formula & space group & method & remark & result \\
\hline
LaGa2Si2 & P-3m1 & HSEsol+SOC & - & DOS near E$_F$ (about ±0.2 eV) 0.301 states/eV per atom \\
CdTiSeO$_6$ & P312 & r²SCAN & without LO-TO splitting & highest-frequency Γ mode without LO–TO splitting 701 cm⁻¹ \\